compound & space group & functional & remark & onset of direct absorption at 1 per μm [eV] & theoretical onset above band gap [eV] & onset of direct absorption at 10 per μm [eV] & direct absorption at 589 nm [per μm] & efficiency of an ideal solar cell 0.5 μm thick by direct absorption [%] \\
\hline
MgCrP2O7 & P-1 & r2SCAN+U shifted to the HSE06 gap & - & 4.85 & 0.55 & 7.76 & 0.00 & 0.0 \\
Os(NH3)4(NO)Cl3 & I4mm, tetragonal & r2SCAN+rVV10 shifted to the HSE06 gap & - & 4.37 & 0.46 & 4.50 & 0.00 & 0.0 \\
C15H23AlSi & P-1, triclinic & r2SCAN+rVV10 shifted to the HSE06 gap & - & 3.53 & 0.08 & 3.69 & 0.00 & 1.1 \\
Rb2LiRh3F12 & R-3m, rhombohedral & r2SCAN shifted to the HSE06 gap & - & 3.65 & 0.07 & 3.85 & 0.00 & 0.7 \\
Rb2PaF7 & C2/c & r2SCAN shifted to the HSE06 gap with spin–orbit coupling & - & 6.06 & 0.00 & 6.37 & 0.00 & 0.0 \\
CsSc(SO4)2 & P-3m1, trigonal & r2SCAN shifted to the HSE06 gap & - & 6.46 & 0.25 & 6.65 & 0.00 & 0.0 \\
TlAlSn2F8 & P-1, triclinic & r2SCAN shifted to the HSE06 gap & - & 4.48 & 0.23 & 4.78 & 0.00 & 0.0 \\
BiGaHfO5 & C2/c, monoclinic & r2SCAN shifted to the HSE06 gap with spin–orbit coupling & - & 3.21 & 0.47 & 3.47 & 0.00 & 3.5 \\
K2Mn(SeO4)2·2H2O & P-1, triclinic & r2SCAN+U shifted to the HSE06 gap & - & 4.92 & 0.70 & 5.43 & 0.00 & 0.0 \\
Na4Sc3AlO8 & R-3m, rhombohedral & r2SCAN shifted to the HSE06 gap & - & 5.92 & 0.32 & 6.43 & 0.00 & 0.0 \\
Ba3Ti2O7 & I4/mmm, tetragonal & r2SCAN shifted to the HSE06 gap & - & 3.48 & 0.09 & 4.12 & 0.00 & 1.0 \\
Pr4O4S3 & Amm2, orthorhombic & r2SCAN shifted to the HSE06 gap & 4f levels left out & 3.69 & 0.41 & 3.81 & 0.00 & 0.6 \\
BiMnVO5 & P-1, triclinic & r2SCAN+U shifted to the HSE06 gap & - & 3.14 & 0.06 & 3.51 & 0.00 & 3.0 \\
H5IO6 & P2_1/c, monoclinic & r2SCAN+rVV10 shifted to the HSE06 gap & - & 5.19 & 0.51 & 5.65 & 0.00 & 0.0 \\
tavorite-type NaFe(SO4)F & - & r2SCAN+U shifted to the HSE06 gap & - & 5.86 & 1.42 & 6.97 & 0.00 & 0.0 \\
RbK3(SO4)2 & P-3m1, trigonal & r2SCAN shifted to the HSE06 gap & - & 8.05 & 1.85 & 8.69 & 0.00 & 0.0 \\
manganese borohydride (Mn(BH4)2) & P-4n2, tetragonal & r2SCAN shifted to the HSE06 gap & - & 5.51 & 0.18 & 5.58 & 0.00 & 0.0 \\
Rb3AgF4 & Pmn2_1, orthorhombic & r2SCAN shifted to the HSE06 gap & - & 5.08 & 0.81 & 6.53 & 0.00 & 0.0 \\
Sr2AgF8 & Immm, orthorhombic & r2SCAN shifted to the HSE06 gap & - & 2.90 & 0.06 & 2.90 & 0.00 & 5.8 \\
K2NaInI4 & P2/m, monoclinic & r2SCAN+rVV10 shifted to the HSE06 gap & - & 3.55 & 0.15 & 3.94 & 0.00 & 1.0 \\
KNa3FeH6 & R-3m & r2SCAN shifted to the HSE06 gap & - & 3.17 & 0.47 & 5.30 & 0.00 & 2.9 \\
CsLiHgF4 & P2_1/m, monoclinic & r2SCAN shifted to the HSE06 gap & - & 5.22 & 0.70 & 5.68 & 0.00 & 0.0 \\
RbCaI3 & Cmcm & r2SCAN shifted to the HSE06 gap with spin–orbit coupling & - & 4.74 & 0.39 & 5.42 & 0.00 & 0.0 \\
γ-SnF2 & P41212 & r2SCAN shifted to the HSE06 gap & - & 4.91 & 0.71 & 4.94 & 0.00 & 0.0 \\